| Compound | Symmetry | System | Method | Remark | Result |
|---|---|---|---|---|---|
| hexagonal LaPtAs (11-20) surface | P-6m2, hexagonal | slab thickness = 4.3 Å | N12 | - | work function 3.22 eV |
| monoclinic InGa7Se4S4 | Pm, monoclinic | neutral gallium self-interstitial (Ga_i), 32-atom cell, μi = μi(pure element) | optB88-vdW | doubtful: it includes the strain energy of another functional's geometry | formation energy 1.80 eV |
| tetragonal Au5Ag | P4/mmm, tetragonal | neutral vacant gold site (Va_Au) (site 2 of 3), supercell of 24 atoms | HSE06 | - | density of states within about 0.4 eV of the Fermi level 0.253 states/eV per atom |
| monoclinic CuIn2Sn2 | C2/c, monoclinic | - | PBEsol | - | lattice constant a 6.404 Å; lattice constant b 11.49 Å; lattice constant c 6.217 Å; density 7.706 g/cm³; mean distance to the nearest neighbour 2.710 Å; β of the conventional cell 92.14 ° |
| rhombohedral TiPt2Al4 | R-3m, rhombohedral | - | PBEsol | - | density of states within about 0.2 eV of the Fermi level 0.584 states/eV per atom; spin polarisation near the Fermi level 53.48 %; shear modulus (Hill average) 68.27 GPa; Young's modulus (Hill average) 178.6 GPa; elastic constant C11 267.4 GPa; elastic constant C12 124.2 GPa |
| trigonal CoAu3Al6 (11-20) surface | P3m1, trigonal | slab thickness = 6.3 Å | MACE-MPA-0 (machine-learned potential) | - | surface energy 1.05 J/m2 |
| SrRhGeSi2 | I4mm | Ga substituting for Si, 1 in 10 | r2SCAN | - | substitution energy 0.05 eV |
| monoclinic K2W2O7 | P21/c, monoclinic | - | HSE12s | - | calculated smallest direct gap 4.562 eV |
| cubic TiFe4Zn | F-43m, cubic | gallium-for-zinc substitution (Ga_Zn), substituted fraction x = 1/4 | PET-OMat-S (machine-learned potential) | - | substitution energy -0.42 eV |
| Ca2PtSi | R3m | Ir substituting for Pt, 1 in 7 | r2SCAN | - | lattice constant a 4.159 Å; lattice constant c 22.87 Å; mean distance from the doped site to its 3 nearest neighbours 2.356 Å; change in volume per atom -0.535 % |
| hexagonal CaIrSn | P-62m, hexagonal | - | r2SCAN | - | density of states within about 0.2 eV of the Fermi level 0.452 states/eV per atom |
| tetragonal PdNiAu6 (100) surface | I4/mmm, tetragonal | slab thickness = 4.0 Å | r2SCAN | - | density of states within about 0.2 eV of the Fermi level 0.491 states/eV per atom; largest spin moment on one atom 1.099 μB |
| cubic Sc2Ir6B | Fm-3m, cubic | yttrium-for-scandium substitution (Y_Sc), substituted fraction x = 1/8 | r2SCAN | - | substitution energy 0.61 eV |
| V4MoIr5 | P4/mmm | (101) surface, 8.1 Å film | HSE06 | - | work function 4.37 eV |
| hexagonal Pu2O3 (0001) surface | - | slab thickness = 11.7 Å | LDA+U | doubtful | density of states within about 0.2 eV of the Fermi level 0.954 states/eV per atom; spin polarisation near the Fermi level 100 % |
| monoclinic GaAlN2 (010) surface | Cm, monoclinic | slab thickness = 6.3 Å | PBEsol | - | surface energy 2.12 J/m2 |
| Sc2CoSiGe | C2/m | - | r2SCAN | - | formation energy -0.85 eV/atom |
| monoclinic CaTi2WO8 | C2/m, monoclinic | - | PET-OMAD-S (machine-learned potential) | doubtful: it relaxed to a cell whose proportions differ from the given one's by over 8%; without LO-TO splitting | highest zone-center phonon 863 cm-1 |
| wolframite-type MgMoO4 | P2/c | Pb substituting for Mg, 1 in 4 | r2SCAN | - | substitution energy 4.64 eV |
| tetragonal MnPt4Pd3 | I4/mmm, tetragonal | neutral vacant manganese site (Va_Mn), supercell of 32 atoms | PBEsol | - | density of states within about 0.4 eV of the Fermi level 1.225 states/eV per atom; spin polarisation near the Fermi level 14.70 %; net spin moment of the cell 12.3 μB; largest spin moment on one atom 3.671 μB |
| trigonal Sr2PtIn6 (0001) surface | P-3m1, trigonal | slab thickness = 12.6 Å | PBEsol | - | surface energy 0.82 J/m2 |
| Sc2ZrO | P63/mmc | (10-10) surface, 5.4 Å film | r2SCAN | - | surface energy 1.58 J/m2 |
| trigonal MoZnInF6 | P312, trigonal | neutral interstitial hydrogen (H_i), supercell of 27 atoms | LDA | - | net spin moment of the cell 8 μB; largest spin moment on one atom 2.382 μB |
| triclinic Pb2AuI7 | P-1, triclinic | neutral vacant lead site (Va_Pb), 30-atom cell, μi = μi(pure element) | LDA | doubtful: it includes the strain energy of another functional's geometry | formation energy 2.93 eV |
| orthorhombic YHfNi2Al4 (010) surface | Amm2, orthorhombic | slab thickness = 4.1 Å | PBEsol | - | density of states within about 0.2 eV of the Fermi level 0.851 states/eV per atom |
| tetragonal Fe3Pt4Cu | P4/mmm, tetragonal | - | HSE06 | - | formation energy -0.46 eV/atom |
| orthorhombic ZrCoSi (001) surface | Pnma, orthorhombic | slab thickness = 7.0 Å | HSE06 | - | density of states within about 0.2 eV of the Fermi level 0.556 states/eV per atom |
| trigonal Na2Nb2Se3S | P3m1, trigonal | neutral vacant selenium site (Va_Se) (site 3 of 3), 32-atom cell, μi = μi(pure element) | MACE-MPA-0 (machine-learned potential) | - | formation energy 3.46 eV |
| rhombohedral TaAlCo3Cu | R3m, rhombohedral | - | r2SCAN | - | volume 12.6 Å³/atom |
| rhombohedral Ba2Mg3Zn | R-3m, rhombohedral | neutral vacant barium site (Va_Ba), 24-atom cell, μi = μi(pure element) | MACE-MPA-0 (machine-learned potential) | - | formation energy 1.22 eV |
| rhombohedral InGa6Sb7 | R3m, rhombohedral | neutral indium on the antimony site (In_Sb) (site 3 of 7), supercell of 42 atoms | r2SCAN | - | mean outward shift of the defect site's first shell of neighbours -0.040 Å; largest shift of a host atom 0.069 Å |
| orthorhombic Mn2RuAl5 | Imm2, orthorhombic | - | PET-OMat-S (machine-learned potential) | - | volume 13.5 Å³/atom |